DFT results

r2SCAN run on Ba6HfO8 (Fm-3m) finished: K_0 = 80 GPa
r2SCANh run on triclinic Na₂Zn₄W₄SiO₁₆F₆ (P1̄) finished: formation energy from the elements = -2.44 eV per atom
Boltzmann equation in r2SCAN+rVV10 run on ZnIn2SnN4 (Pmn21), temperature: 300, grain: 20 finished: lattice thermal conductivity (κ_xx + κ_yy + κ_zz)/3 at 300 K (r2SCAN, BTE) = 47.34 W/(m·K), minimum principal component of κ_ph(300 K) from the BTE at the r²SCAN level = 46.15 W/(m·K), ratio of maximum to minimum directional lattice thermal conductivity at 300 K from the Boltzmann transport equation with the r2SCAN functional = 1.07, r2SCAN BTE mode-averaged phonon linewidth normalized by frequency at 300 K = 0.36 %, relative coherence contribution to the lattice thermal conductivity at 300 K (BTE, r2SCAN) = 0.28 %, average lattice thermal conductivity at 300 K for a grain size of 20 nm (r2SCAN+rVV10) = 7.6 W/(m·K)
r2SCAN run on Ni2Cu8Al (I4/mmm), spin-orbit: if heavy finished: r2SCAN square-wire resistivity ρ (w = 8 nm, T = 300 K, any SOC correction included) = 12.0 μΩ·cm
r2SCAN+U run on monoclinic KMnFeO₄ (P2₁/m) finished: formation energy from the elements = -1.87 eV per atom
r2SCAN run on Y3Ta2NbO12 (C2/c) finished: shear elastic modulus = 73 GPa, elastic modulus = 190 GPa
r2SCAN run on tetragonal ZrGeAs (P4/nmm) finished: K_0 = 118 GPa
r2SCAN+rVV10 run on orthorhombic In₂GaN₃ (Cmc2₁) finished: formation energy from the elements = -0.33 eV per atom
G0W0 from r2SCAN run on SmRhS3 (Pnma), start: r²SCAN (remark: 4f levels left out) finished: minimum over k of E_c(k) − E_v(k) in r2SCAN-based G0W0 = 1.45 eV, minimum direct gap minus fundamental gap from G0W0 on top of r2SCAN = 0.05 eV
a fit to the RPA's screening (on r2SCAN's bands) run on trigonal Mg₂ThSiN₄ (P3₁21) finished: screening parameter μ = 1.36 Å⁻¹
r2SCAN run on cubic Rb₄Zn₆Ga₄SnBi₁₂ (I4̄3m), treated as non-magnetic finished: formation energy from the elements = -0.18 eV per atom
HSE06 run on LaSbSiO6 (P312) finished: net magnetization = 0.00 μB per atom
Boltzmann equation in PET-MAD, on a structure that the potential relaxed and DFT didn't run on monoclinic Li₂BaW₂O₈ (P2₁/c), temperature: 300 finished: κ_C/(κ_P + κ_C) at 300 K (phonon BTE, ML potential) = 40.78 %, 4ph share of the total scattering rate of heat-carrying phonons at 300 K (phonon BTE with an ML potential) = 24.9 %, Λ at κ_cum/κ_L = 0.5 (MLP-based phonon BTE, 300 K) = 10.9 nm, phonon thermal conductivity along a at 300 K from the BTE with MLIP force constants = 0.91 W/(m·K), b-axis lattice thermal conductivity at 300 K (machine-learned interatomic potential, phonon BTE) = 0.69 W/(m·K), κ_ph ∥ c (300 K, BTE, ML potential) = 0.80 W/(m·K)
r2SCAN run on hexagonal BaSiO₃ (P6₃/mmc) finished: net magnetization = 0.00 μB per atom
r2SCAN with the gap of HSE06, with independent particles run on hexagonal NdCd₃P₃ (P6₃/mmc) finished: Im(ñ) of the film at 193 nm = 2.38, index of refraction of the film at 193 nm = 1.39
r2SCAN+D3 run on orthorhombic (NO)(BF₄) (P2₁2₁2₁), (001)-oriented surface finished: ionization energy = 9.59 eV
r2SCAN with independent particles and HSE06's gap run on monoclinic LiMg₃HgAuAl₂O₈ (P2/m) finished: difference in optical absorption threshold between polarizations = 1.69 eV, high-frequency dielectric constant ε_∞ in the independent-particle approximation = 5.14, maximum theoretical power conversion efficiency (PCE) of a solar absorber layer 500 nm thick = 22.3 %, α at λ = 589 nm = 1.20 per μm
r2SCAN run on NbCoGe (F-43m) finished: K_0 = 195 GPa
r2SCAN+rVV10 run on PdSb4O6 (Fd-3m) finished: shear elastic modulus = 32 GPa, elastic modulus = 85 GPa
PBEsol run on cubic TiTaRe₂ (Fm3̄m) finished: crystallographic density D_x = 16.27 g/cm^3, energy above the convex hull of competing phases = -11 meV/atom, density of states at the Fermi level = 0.50 per eV per atom
HSEsol run on orthorhombic RhSiTe (Pbca) finished: calculated band gap = 0.87 eV
r2SCAN run on triclinic In₆SnO₇(OH)₇ (P1) finished: mean atomic volume = 10.1 Å³ per atom
r2SCAN+rVV10 run on MgSi2H2Br2 (R-3m) finished: net magnetization = 0.00 μB per atom
r2SCAN+D4 run on tetragonal HfNbBi₂ (P4/nmm) finished: shear elastic modulus = 20 GPa, elastic modulus = 52 GPa
r2SCAN run on tetragonal Sc₄ZrAu₅ (P4/m) (remark: with spin-orbit coupling) finished: energy above the convex hull of competing phases = 37 meV/atom
Boltzmann equation in r2SCAN run on monoclinic MgCo₂O₄ (P2/m) finished: relative coherence contribution to the lattice thermal conductivity at 300 K (BTE, r2SCAN) = 0.73 %, ratio of maximum to minimum directional lattice thermal conductivity at 300 K from the Boltzmann transport equation with the r2SCAN functional = 3.80, minimum principal component of κ_ph(300 K) from the BTE at the r²SCAN level = 12.39 W/(m·K), r2SCAN BTE mode-averaged phonon linewidth normalized by frequency at 300 K = 0.76 %, lattice thermal conductivity (κ_xx + κ_yy + κ_zz)/3 at 300 K (r2SCAN, BTE) = 31.51 W/(m·K)
r2SCAN run on LuC (Fm-3m), (331) surface finished: E_surf = 0.65 J m⁻²
r2SCAN run on cubic Sc₃S₄ (Pm3̄m) finished: crystallographic density D_x = 3.18 g/cm^3, energy above the convex hull of competing phases = 115 meV/atom, cohesion energy = 5.52 eV per atom, density of states at the Fermi level = 0.22 per eV per atom
r2SCAN+D4 run on monoclinic Cd₂Te₃I₂Br₂ (P2₁/m) finished: calculated lowest direct bandgap = 0.96 eV
HSE06 with spin-orbit coupling where it matters, at 300 K run on VSbO4 (C2/c), carriers: holes finished: density of states effective mass of holes calculated with the HSE06 hybrid functional = 3.69 m0
HSE06 run on cubic ThPtSn (F4̄3m), temperature: 300 finished: HSE06 BTE lattice thermal conductivity κ_L in the best-conducting direction at 300 K = 5.78 W/(m·K), κ_L,avg (300 K, isotopically pure, BTE, HSE06) = 5.90 W/(m·K), 4ph share of the total scattering rate of heat-carrying phonons at 300 K (HSE06 phonon BTE) = 9.0 %, phonon mean free path at 50% cumulative lattice thermal conductivity at 300 K (BTE, HSE06) = 23.2 nm, lattice thermal conductivity along the a axis at 300 K from the Boltzmann transport equation with HSE06 = 5.78 W/(m·K), κ_lat along the b axis at 300 K from the phonon Boltzmann equation in HSE06 = 5.78 W/(m·K)
r2SCAN+U run on ZnPt3O7 (Pmn21) finished: mean atomic volume = 11.3 Å³ per atom